HfTe (space group P-6m2, #187) by r2SCAN+rVV10 -> plasmonic quality −ε1/ε2 at 350 nm 0.00, reflectance at 350 nm 37 %, contrast of the reflectance between polarisations at 350 nm 5 points